{"compound": "a-InGaZnO₄ at a low density of 5.53 g/cm³", "system": "metal atom (of those within 4 Å) whose 1s level changes most at an O vacancy (charge +2)", "method": "r2SCAN ΔSCF", "remark": "not checked against measurements; a learned potential made the glass; without the cell's charged background, about 0.2 eV higher per unit of positive charge; some sites include a lasting rearrangement of the glass", "core-level In 3d binding-energy shift (relative to its element's mean in the defect-free film, mean over the 7 sites where it's bonded to 4 O) [eV]": 0.67, "core-level In 3d binding-energy shift (relative to its element's mean in the defect-free film, mean over the 6 sites where it's bonded to 5 O) [eV]": 0.36, "core-level Zn 2p binding-energy shift (relative to its element's mean in the defect-free film, mean over 8 sites where that is Zn) [eV]": 0.84, "core-level Zn 2p binding-energy shift (relative to its element's mean in the defect-free film, lowest of 8 sites where that is Zn) [eV]": 0.59, "core-level Zn 2p binding-energy shift (relative to its element's mean in the defect-free film, highest of 8 sites where that is Zn) [eV]": 1.13}